YNbO2(SeO3)2 (space group Cmce), (010) surface, ending in half a plane of O over O, from the bulk band edges by r2SCAN meta-GGA -> VBM depth below vacuum 7.09 eV
YPt2In (space group P6_3/mmc), (0001) facet, terminated by half a plane of In, with Pt beneath by r2SCAN meta-GGA -> work function φ 4.12 eV
wurtzite gallium nitride (space group P6_3mc), Sn dopant on a Ga site neighboring the N self-interstitial (Sn_Ga–N_i) by HSE06 hybrid DFT -> E_bind (isolated defects minus complex) for Fermi energy at the valence band edge -1.26 eV, E_bind (isolated defects minus complex) for Fermi energy at mid-gap -0.63 eV, E_bind (isolated defects minus complex) for Fermi energy at the conduction band edge 0.53 eV, E_bind (isolated defects minus complex) for neutral defects 1.13 eV
Pr2BiO2 (space group I4/mmm), (001) surface, ending in Bi over Pr by r2SCAN meta-GGA -> work function φ 4.98 eV
LuNiSn4 (space group Cmmm), (001) facet, Ni2Sn5-terminated, with Lu2Sn3 beneath by r2SCAN meta-GGA -> work function φ 4.52 eV
WMoSe4 (space group Cmm2), Se on Mo's site by HSE06 hybrid DFT -> transition level ε(+1/0) measured from the VBM 0.30 eV, transition level ε(+1/0) measured down from the CBM 1.20 eV, transition level ε(0/-1) measured from the VBM 0.71 eV, transition level ε(0/-1) measured down from the CBM 0.79 eV, transition level ε(-1/-2) measured from the VBM 1.36 eV, transition level ε(-1/-2) measured down from the CBM 0.14 eV
V3Mo3Sb2 (space group R32) by r2SCAN meta-GGA -> nearest-neighbour V–Mo distance 2.50 angstrom, nearest-neighbour V–Sb distance 2.75 angstrom
yttrium oxyfluoride (space group Pnma), Y self-interstitial (Y_i) by r²SCAN with HSE06 band edges -> number of unpaired electrons in the +3 charge state 0.00, number of unpaired electrons in the +2 charge state 1, number of unpaired electrons in the +1 charge state 2, number of unpaired electrons in the 0 charge state 1, number of unpaired electrons in the -1 charge state 0.00